Calculated properties

According to LAK, FeBiI in Pmn21 (-2.25% uniaxial strain parallel to [001]) has an electronic density of states near the Fermi level (within about 0.2 eV) of 0.440 states/eV per atom, a spin polarization around the Fermi energy of -25.76 % and a maximum local spin moment of 2.507 Bohr magnetons.

According to DFT-PBEsol, ScV3As5 in P-62m (pressurized to 4 GPa) has an electronic density of states near the Fermi level (within about 0.2 eV) of 0.739 states/eV per atom, a spin polarization around the Fermi energy of 27.31 % and a maximum local spin moment of 0.727 Bohr magnetons.

According to TPSS, Ta4NbC5 in R-3m (-3% uniaxial strain along [0001]) has an electronic density of states near the Fermi level (within about 0.2 eV) of 0.350 states/eV per atom.

According to DFT-PBEsol, a nanosheet of HgGaSSe (-1% in-plane biaxial strain) has an electronic density of states near the Fermi level (within about 0.2 eV) of 0.345 states/eV per atom.

At the DFT (LDA) level, PbGe2C in P3m1 shows an electronic density of states near the Fermi level (within about 0.2 eV) of 0.460 states/eV per atom and an average band velocity magnitude at EF of 5.542 10⁵ m/s.

At the DFT (LDA) level, ordered Hf0.5Ti0.5Te2 in P-3m1 (-0.5% uniaxial strain parallel to [11-20]) shows an electronic density of states near the Fermi level (within about 0.2 eV) of 0.412 states/eV per atom.

At the DFT-PBEsol level, TiAl3N4 in Pm shows an electronic density of states near the Fermi level (within about 0.2 eV) of 0.334 states/eV per atom, a spin polarization around the Fermi energy of 78.35 % and a maximum local spin moment of 0.691 Bohr magnetons.

At the PBE+D3 level, LiBi in P4/mmm shows an electronic density of states near the Fermi level (within about 0.2 eV) of 0.321 states/eV per atom and an average band velocity magnitude at EF of 13.22 10⁵ m/s.